DFT results

| Crystal | Symmetry | Functional | ε2^inter(3 eV) | ε2^inter(5 eV) |
|---|---|---|---|---|
| orthorhombic Al3Cu2IrZr2Hf | Amm2 | r2SCAN meta-GGA | 13 | 9.6 |